First-principles data

Mn2P4O13 (space group P21/c, No. 14) by r²SCAN+U => hole mass (along b) 35 m_e
BaAl(BO3)F2 (space group P63/m) by DFT-r2SCAN => hole mass (in the ab plane) 3.9 m_e, hole mass (along c) 25 m_e